formula, case, functional, remark, flat-lying to heaped or upright conversion energy [eV]
"a 4-atom Sn cluster on TiN(111), with a full layer of O in the places of the next N", unreacted with the surface, RPBE, the same calculation in r2SCAN+rVV10 missed its lab check; an idealized termination, 0.82
Bi_2 on clean β-Si3N4(0001), without surface reaction, HSE06+D3(BJ)//r²SCAN+rVV10, "the same calculation in r2SCAN+rVV10 missed its lab check; the surface is metastable, as it has a lower form", 3.51
cluster of 3 aluminum atoms on an octahedrally coordinated (1T) HfS2 monolayer, without surface reaction, r²SCAN+rVV10, "this method missed its lab check; the heaped form may be barely stable, or a saddle; the flat form isn't level", 0.33
adsorbed 5-atom Ag cluster on hydroxylated monoclinic-phase HfO2(-111) carrying 2.3 terminal and 2.3 bridging OH per nm², without surface reaction, r²SCAN+rVV10, this method missed its lab check, 0.25
6-atom tin cluster adsorbed on the α-cristobalite SiO2(101) surface bearing 2.4 trimethylsiloxy and 2.4 OH groups per nm², without surface reaction, HSE06+D3(BJ)//r²SCAN+rVV10, the same calculation in r2SCAN+rVV10 missed its lab check; may include a change of the surface itself; the flat form isn't level, -1.59